Calculations on the ScWOs(110) surface (Imma, #74) with r2SCAN yield a specific surface energy of 2.69 J/m^2.

With r2SCAN, we obtain for the (111) surface of Cu8P2S5 (Cm) a specific surface energy of 0.32 J/m^2.

Calculations on the Na3LiBe4Sb4(0001) surface (P-3m1, #164) with r2SCAN+rVV10 yield a specific surface energy of 0.40 J/m^2.

Calculations on the Zn2Ga2S5(100) surface (P21, #4) with r2SCAN yield a specific surface energy of 0.34 J/m^2.

With r2SCAN+rVV10, we obtain for the ordered Zr0.5Ti0.5O2(101) surface (I-4m2, #119) a specific surface energy of 0.97 J/m^2.

With r2SCAN, we obtain for the Li2Nb4O11(311) surface (C2/c, #15) a specific surface energy of 0.91 J/m^2.

Calculations on the (100) surface of SnGe7 (P-43m) with r2SCAN yield a specific surface energy of 0.99 J/m^2.

Calculations on the (101) surface of LaBi2Cu3O3S3 (Pmmn) with r2SCAN (remark: perhaps lowered by a distortion) yield a specific surface energy of 0.68 J/m^2.